Calculated properties

| crystal | symmetry | case | method | result | experiment |
|---|---|---|---|---|---|
| ordered InP0.5As0.5 | P-4m2 | cadmium on the indium site (Cd_In), dopant: Cd, 12.5% | PBEsol | a-axis length 4.218 Å; c 5.984 Å; average distance from the dopant site to its 4 nearest neighbors 2.564 Å; change in average atomic volume -0.568 % | - |
| zinc telluride | F-43m | - | PBE | a-axis length 6.167 Å; theoretical density 5.466 g cm⁻³; mean nearest-neighbor separation 2.670 Å; average distance d_avg from Zn to the 4 nearest atoms 2.670 Å | a = 6.09 Å (zincblende, 300 K), density 5.7 g/cm³ (zincblende) |